Simulation summary

Compound, Symmetry, Case, Theory, Result
orthorhombic Ag2BiO3, Pnn2, p-type conduction, HSE06 + spin-orbit coupling, Seebeck coefficient at 900 K (doping 1e+18 per cm³) 668 μV/K; Seebeck coefficient at 900 K (doping 1e+19 per cm³) 471 μV/K; Seebeck coefficient at 900 K (doping 1e+20 per cm³) 278 μV/K; Seebeck coefficient at 900 K (doping 1e+21 per cm³) 120 μV/K
Cu3Ta7O19, P63/m, electrons, r2SCAN + spin-orbit coupling, Seebeck coefficient at 900 K (doping 1e+18 per cm³) -680 μV/K; Seebeck coefficient at 900 K (doping 1e+19 per cm³) -487 μV/K; Seebeck coefficient at 900 K (doping 1e+20 per cm³) -289 μV/K; Seebeck coefficient at 900 K (doping 1e+21 per cm³) -95 μV/K
chalcopyrite CdP2Sn, -, p-type conduction, HSE06 + spin-orbit coupling, Seebeck coefficient at 900 K (doping 1e+18 per cm³) 668 μV/K; Seebeck coefficient at 900 K (doping 1e+19 per cm³) 471 μV/K; Seebeck coefficient at 900 K (doping 1e+20 per cm³) 281 μV/K; Seebeck coefficient at 900 K (doping 1e+21 per cm³) 120 μV/K
cubic Ba2O6PbU, Fm-3m, p-type conduction, HSE06 + spin-orbit coupling, Seebeck coefficient at 900 K (doping 1e+18 per cm³) 811 μV/K; Seebeck coefficient at 900 K (doping 1e+19 per cm³) 613 μV/K; Seebeck coefficient at 900 K (doping 1e+20 per cm³) 414 μV/K; Seebeck coefficient at 900 K (doping 1e+21 per cm³) 215 μV/K
half-Heusler BiHfIr, F-43m, p-type conduction, HSE06 + spin-orbit coupling, Seebeck coefficient at 900 K (doping 1e+18 per cm³) -28 μV/K; Seebeck coefficient at 900 K (doping 1e+19 per cm³) 23 μV/K; Seebeck coefficient at 900 K (doping 1e+20 per cm³) 198 μV/K; Seebeck coefficient at 900 K (doping 1e+21 per cm³) 108 μV/K
rhombohedral In2Mg3S6, R3, electrons as charge carriers, r2SCAN + spin-orbit coupling, Seebeck coefficient at 900 K (doping 1e+18 per cm³) -483 μV/K; Seebeck coefficient at 900 K (doping 1e+19 per cm³) -288 μV/K; Seebeck coefficient at 900 K (doping 1e+20 per cm³) -120 μV/K
β-N4Si3, -, electrons as charge carriers, HSE06 + spin-orbit coupling, Seebeck coefficient at 900 K (doping 1e+18 per cm³) -667 μV/K; Seebeck coefficient at 900 K (doping 1e+19 per cm³) -470 μV/K; Seebeck coefficient at 900 K (doping 1e+20 per cm³) -287 μV/K; Seebeck coefficient at 900 K (doping 1e+21 per cm³) -167 μV/K
orthorhombic Au2GeSe4Sr, I222, electrons as charge carriers, HSE06 + spin-orbit coupling, Seebeck coefficient at 900 K (doping 1e+18 per cm³) -580 μV/K; Seebeck coefficient at 900 K (doping 1e+19 per cm³) -387 μV/K; Seebeck coefficient at 900 K (doping 1e+20 per cm³) -204 μV/K; Seebeck coefficient at 900 K (doping 1e+21 per cm³) -88 μV/K
triclinic B2Mg2O5, -, electrons as charge carriers, r2SCAN + spin-orbit coupling, Seebeck coefficient at 900 K (doping 1e+18 per cm³) -545 μV/K; Seebeck coefficient at 900 K (doping 1e+19 per cm³) -348 μV/K; Seebeck coefficient at 900 K (doping 1e+20 per cm³) -165 μV/K
monoclinic B3Ca4LaO10, Cm, electrons as charge carriers, HSE06 + spin-orbit coupling, Seebeck coefficient at 900 K (doping 1e+18 per cm³) -651 μV/K; Seebeck coefficient at 900 K (doping 1e+19 per cm³) -453 μV/K; Seebeck coefficient at 900 K (doping 1e+20 per cm³) -263 μV/K; Seebeck coefficient at 900 K (doping 1e+21 per cm³) -96 μV/K
ScInSe2, R3m, electrons, HSE06 + spin-orbit coupling, Seebeck coefficient at 900 K (doping 1e+18 per cm³) 41 μV/K; Seebeck coefficient at 900 K (doping 1e+19 per cm³) -145 μV/K; Seebeck coefficient at 900 K (doping 1e+20 per cm³) -297 μV/K; Seebeck coefficient at 900 K (doping 1e+21 per cm³) -142 μV/K
BaTeO3, P21/m, electrons, HSE06 + spin-orbit coupling, Seebeck coefficient at 900 K (doping 1e+18 per cm³) -739 μV/K; Seebeck coefficient at 900 K (doping 1e+19 per cm³) -541 μV/K; Seebeck coefficient at 900 K (doping 1e+20 per cm³) -342 μV/K; Seebeck coefficient at 900 K (doping 1e+21 per cm³) -143 μV/K